Mn2SSe2, 2D sheet, two layers, parallel, Se over S by PBEsol+DMFT => largest lasting moment of a d shell in the paramagnet 3.826 μB, largest instantaneous moment of a d shell 3.965 μB